Simulation summary

- MgTaVO6 (magnesium tantalum vanadium oxide) [Cm]: DFT (PBEsol) (remark: doubtful) effective mass of electrons 2.38 m0
- Mg3SSe2 [Immm]: MS0 (remark: doubtful) effective mass of electrons 0.31 m0
- In2CS [I-42d], +4.5% uniaxial strain along [110]: TASK effective mass of electrons 0.12 m0
- NaLiZnS2 [P3m1], +1.5% biaxial strain in the (0001) plane: rSCAN effective mass of electrons 0.23 m0
- Cs3NaSe4 (cesium sodium selenide) [Immm], in the unit cell of Cs3NaTe4: DFT (PBEsol) effective mass of electrons 0.49 m0
- C18H10Cl2O2Se2 [P-1]: DFT-LDA (remark: doubtful) effective mass of electrons 6.33 m0
- Y2ScAlO6 (yttrium scandium aluminum oxide) [C2/m]: DFT (PBEsol) effective mass of electrons 0.93 m0
- ScHfTaO6 [P-31c]: hybrid DFT (HSE06) effective mass of electrons 1.12 m0
- C3H20N4Se10 [Fmm2]: r2SCAN+D3(BJ) effective mass of electrons 1.00 m0
- PbTi2SnO6 (lead titanium tin oxide) [Amm2], -0.5% [100] uniaxial strain: DFT (r2SCAN) (remark: doubtful) effective mass of electrons 1.28 m0
- Al6Si5 (aluminum silicide) [R-3c]: DFT (r2SCAN) effective mass of electrons 0.25 m0
- θ-alumina [C2/m]: DFT (r2SCAN) (remark: doubtful: the differences between the cells may be largely numerical noise or rounding) effective mass of electrons 0.39 m0
- BiMoN3 (bismuth molybdenum nitride) [Ama2]: DFT (r2SCAN) effective mass of electrons 0.42 m0
- SrCu2O2 (strontium copper oxide) [I41/amd]: DFT (PBEsol) effective mass of electrons 0.28 m0
- carbon dioxide [Pa-3], uniaxial [110] strain of +3%, laterally clamped: DFT-LDA effective mass of electrons 1.58 m0
- Mg7ZnO8 (magnesium zinc oxide) [R-3m]: DFT (r2SCAN) effective mass of electrons 0.52 m0
- rosiaite (lead metaantimonate), under biaxial strain of -4.5% in the (0001) plane, other dimensions fixed: DFT-LDA effective mass of electrons 0.39 m0
- CsNaZnS2 (cesium sodium zinc sulfide) [C2/c], +1.5% [100] uniaxial strain: DFT (r2SCAN) effective mass of electrons 0.28 m0
- Zn2Cd3Se2Te3 [R3m], applied [1-100]–[0001] shear of +4.5%: WC effective mass of electrons 0.06 m0
- C8H6N2O2Se4 [P-1]: r2SCAN+D3(BJ) (remark: doubtful) effective mass of electrons 0.68 m0
- CdSbO2F [P21/m], -1% [010] uniaxial strain: rev-vdW-DF2 effective mass of electrons 1.00 m0
- CsScTe2O8 [P-3m1], in the unit cell of ScCsSe2O8: GAM effective mass of electrons 0.55 m0
- ScMgNO [Pbcm]: TASK effective mass of electrons 0.70 m0
- CdSnBr6 (cadmium tin bromide) [R-3]: DFT (r2SCAN) effective mass of electrons 0.36 m0
- C10H6S2 [P-1]: DFT-LDA effective mass of electrons 1.64 m0
- MgMnMo2O8 (magnesium manganese molybdenum oxide) [P2]: DFT (r2SCAN) effective mass of electrons 1.43 m0
- LaAgF4 (lanthanum silver fluoride) [P4/mmm]: WC effective mass of electrons 0.56 m0
- rubidium tellurate [I4/mmm]: DFT (PBEsol) effective mass of electrons 0.67 m0
- tetragonal scheelite bismuth vanadate, (001) in-plane biaxial strain of +1.6%: r2SCAN+SOC effective mass of electrons 1.25 m0
- antimony oxybromide [P4/nmm], under biaxial strain of +4.5% in the (001) plane, other dimensions fixed: r2SCAN+rVV10 effective mass of electrons 0.34 m0
- Ag3ScAs2O8 [C2/m], (100) in-plane biaxial strain of +0.8%: MS2 effective mass of electrons 0.37 m0
- C5H8Te3 [C2/c]: r2SCAN+rVV10 effective mass of electrons 0.88 m0